Calculated properties

CaB₂O₄ (P2₁/c, No. 14) | DFT-r2SCAN | shear modulus 107 GPa | elastic modulus 265 GPa